Simulation summary

With r2SCAN, we obtain for a Pb atom occupying an As lattice site in a sheet of AsP (1 in every 16 substituted) a substitutional energy of 1.2 eV.